Q: What does r2SCAN+rVV10 give for As3Mn2SbSr2 (Imm2, No. 44)?
A: The calculated E_g^dir is 0.42 eV.

Task: estimate the DFT-HSE06 result for O2RbY (P63/mmc, No. 194).
Answer: calculated E_g^dir 5.42 eV and theoretical density 5.03 g cm⁻³

Task: estimate the DFT-PBE result for CrF6Rb2 (I4/mmm, No. 139).
Answer: calculated E_g^dir 0.17 eV

Task: estimate the DFT-PBE result for Se3Y2 (R-3m, No. 166).
Answer: calculated E_g^dir 2.44 eV

Task: estimate the HSEsol result for AlGaNa2Te4 (I-42m, No. 121).
Answer: calculated E_g^dir 1.43 eV, calculated E_gap with SO coupling 1.23 eV, theoretical density 4.85 g cm⁻³ and formation energy ΔE_cp relative to the most competing phases 1 meV/atom

Q: What does DFT-HSE06 give for F4O2Ra3 (C2/m, No. 12)?
A: The calculated E_g^dir is 5.16 eV.

Q: What does DFT-HSE06 give for Ba4BiBr5 (P2/m)?
A: The calculated E_g^dir is 2.05 eV.

Q: What does DFT-HSE06 give for BaLuCuSe3 (Cmcm)?
A: The calculated E_g^dir is 2.08 eV.

Q: What does r2SCANh give for Cl3O4Y (I-4m2, No. 119)?
A: The calculated E_g^dir is 6.17 eV, the theoretical density is 2.95 g cm⁻³ and the formation energy ΔE_cp relative to the most competing phases is 95 meV/atom.

Task: estimate the DFT-PBE result for AcLiTe2 (Fm-3m, No. 225).
Answer: calculated E_g^dir 0.55 eV

Q: What does DFT-r2SCAN give for AgCoF5 (C2/c, No. 15)?
A: The calculated E_g^dir is 0.75 eV.

Q: What does HSE06+D3 give for Br2NbS2 (C2/m, No. 12)?
A: The calculated E_g^dir is 2.34 eV, the theoretical density is 4.58 g cm⁻³ and the formation energy ΔE_cp relative to the most competing phases is -76 meV/atom.

Task: estimate the DFT-r2SCAN result for CaO6V2 (Cm, No. 8) (without spin polarization).
Answer: calculated E_g^dir 2.86 eV

Task: estimate the DFT-PBEsol result for AcBC2N2 (C2/c).
Answer: calculated E_g^dir 0.90 eV

Task: estimate the DFT-HSE06 result for Cs2CdZnCl6 (Fm-3m).
Answer: calculated E_g^dir 3.13 eV

Task: estimate the DFT-r2SCAN result for KAlTe2 (I-4m2).
Answer: calculated E_g^dir 1.94 eV

Q: What does DFT-HSE06 give for Be2SeI2 (I-4m2)?
A: The calculated E_g^dir is 3.61 eV.

Task: estimate the DFT-HSE06 result for Li3SbSe4 (P-43m).
Answer: calculated E_g^dir 1.53 eV and theoretical density 3.77 g cm⁻³

Task: estimate the r2SCAN+U result for F5FeKRb2 (P4/nmm, No. 129).
Answer: calculated E_g^dir 2.72 eV

Q: What does DFT-PBEsol give for F3LiZn (Cm, No. 8)?
A: The calculated E_g^dir is 4.08 eV.

Q: What does r2SCAN+rVV10 give for CeRbTe2 (R-3m, No. 166)?
A: The calculated E_g^dir is 1.01 eV.

Task: estimate the DFT-r2SCAN result for Br2CsFFe (I4/mmm, No. 139).
Answer: calculated E_g^dir 0.99 eV

Q: What does r2SCAN+U+rVV10 give for CoReO4 (C2/m)?
A: The calculated E_g^dir is 1.07 eV.

Task: estimate the DFT-HSE06 result for Bi4Ca2I2O7 (Cmm2, No. 35).
Answer: calculated E_g^dir 2.31 eV